DFT results

Within RPBE//rev-vdW-DF2, the reaction Ru(chd)(CO)3* → Ru(CO)3* + chd* on Al-terminated RuAl(100) precovered with 4.3 C2H5 per nm² (1.61 nm² cell, chd: 1,3-cyclohexadiene) (remark: the clean surface's value is doubtful; it binds differently on the clean surface) is found to have a transition-state destabilisation relative to the clean surface, both energies referenced to the gas (positive = less stable) of 1.76 eV. Within rev-vdW-DF2, (CH3)3CNH2* → CH3C(CH2)(CH3)NH2* + H* on Rh(111) with 1.3 hfac ligands per nm² preadsorbed (1.57 nm² cell, hfac: hexafluoroacetylacetonate) (remark: this method missed its lab check on clean surfaces' barriers; the clean surface's cell may differ in width) is found to have a transition-state destabilisation relative to the clean surface, both energies referenced to the gas (positive = less stable) of -0.40 eV.